Computed values

Within HISS, Ta5Fe (Cmmm, no. 65) is found to have a lowest optical-branch frequency at the BZ center (negative for an imaginary mode) of 106.1 cm-1.
Within DFT (r2SCAN), YMo2Si2C (P4/mmm, no. 123) is found to have a heat of formation of -0.50 eV atom⁻¹.
Within HLE17, MgGa2GeN4 (I-4, no. 82) is found to have a computed smallest valence-to-conduction band gap at the same k-point of 2.477 eV.
half-Heusler HfPtGe (F-43m, no. 216) (+3.6% uniaxial strain along [001]) was studied in DFT (PBEsol), where its lowest optical-branch frequency at the BZ center (negative for an imaginary mode) equals 159.2 cm-1, its lattice thermal conductivity at 300 K, averaged over x, y and z equals 16.49 W/mK, its κ_ph(300 K) perpendicular to the c axis equals 16.67 W/mK, its c-axis lattice thermal conductivity at 300 K equals 16.14 W/mK and its mean phonon thermal conductivity κ_ph at 300 K, excluding phonon-isotope scattering equals 17.00 W/mK.